{"formula": "diamond cubic Si", "sg": "Fd3̄m, cubic", "case": "Ga-Ga pair (Ga_Si–Ga_Si), charge -1, spin 1/2, about D3d symmetry, nucleus: Si with 4 Si at 2.36 Å, 6.54 Å from the atom with the most spin, mean of 6 alike", "xc": "DD-PBE0 on HSE06 geometries", "remark": "the isotropic part lacks core polarization", "isotropic hyperfine constant a(²⁹Si) [MHz]": -0.29, "²⁹Si anisotropic hyperfine parameter b (with A∥ = a + 2b) [MHz]": -0.46}
{"formula": "4H-SiC", "case": "Co at the Si position, 4H polytype, charge -2, spin 3/2, on the hexagonal site of Si, about C3v symmetry, nucleus: Si with 4 C at 1.82 to 1.91 Å, 3.07 Å from the atom with the most spin, mean of 6 alike", "xc": "r2SCAN on HSE06 geometries", "remark": "the isotropic part lacks core polarization", "isotropic hyperfine constant a(²⁹Si) [MHz]": -2.89, "²⁹Si anisotropic hyperfine parameter b (with A∥ = a + 2b) [MHz]": -0.35}
{"formula": "β-Si₃N₄", "case": "native Si interstitial, charge +1, spin 1/2, about S6 symmetry, nucleus: Si with 6 N at 2.51 to 2.53 Å and 6 Si at 2.84 to 2.85 Å, part of the defect and with the most spin", "xc": "HSE", "remark": "the isotropic part lacks core polarization", "isotropic hyperfine constant a(²⁹Si) [MHz]": 142, "²⁹Si anisotropic hyperfine parameter b (with A∥ = a + 2b) [MHz]": -96.7}
{"formula": "quartz (SiO₂)", "sg": "P3₂21, trigonal", "case": "H-Zr pair (Hᵢ–Zr_Si), charge 0, spin 1/2, about C1 symmetry, nucleus: Si with 4 O at 1.61 to 1.62 Å, 4.93 Å from the atom with the most spin", "xc": "PBEsol on HSE06 geometries", "remark": "this charge is never the stable one; the isotropic part lacks core polarization", "isotropic hyperfine constant a(²⁹Si) [MHz]": -27.0, "²⁹Si anisotropic hyperfine parameter b (with A∥ = a + 2b) [MHz]": -0.97}